Computed values

HSE06 on r²SCAN geometries predicts that an O atom (bonded to 1 In, 2 Ga and 1 Zn; 3.55 Å from the defect) at an O vacancy (charge 0; the missing O was bonded to 2 In, 1 Ga and 1 Zn; nearest metals In at 1.9 Å, Zn at 2.0 Å, Ga at 2.0 Å, In at 2.1 Å and Zn at 3.3 Å) in non-crystalline InGaZnO₄ (remark: such values missed their lab check; a learned potential made the glass) has a ¹⁷O QCC (C_Q) of -2.53 MHz.